When InGaTe<sub>3</sub> (Cc, #9) is calculated with r2SCAN+rVV10 and r2SCAN, the strongest infrared line wavenumber is 171 cm-1, the maximum IR mode intensity is 138 km/mol, the total infrared intensity is 740 km/mol and the wavenumber of the highest-lying longitudinal polar phonon is 228 cm-1.